Computed values

Br₆CdCsLu in P312 was studied in MACE-MPA-0 (machine-learned potential), where its elastic constant C44 equals 4.58 GPa, its Poisson's ratio (Hill average) equals 0.302, its longitudinal speed of sound in a polycrystal equals 2.159 km/s, its transverse speed of sound in a polycrystal equals 1.150 km/s and its elastic Debye temperature equals 109.7 K.